DFT results

Task: estimate the DFT-PBEsol result for vanadium digermanide (VGe2) [I4/mmm].
Answer: volume per atom 14.3 Å^3/atom

Q: What does PET-OMat-S (machine-learned potential) give for AgZn2GaSe4 [I-42m]?
A: The volume per atom is 24.7 Å^3/atom.

Q: What does rev-vdW-DF2 give for ruthenium tetraoxide (RuO4) [C2/c] (+1% biaxial strain in the (001) plane)?
A: The volume per atom is 15.5 Å^3/atom.

Task: estimate the hybrid DFT (HSE06) result for CaCdMg4Cu4 [P-1].
Answer: volume per atom 19.7 Å^3/atom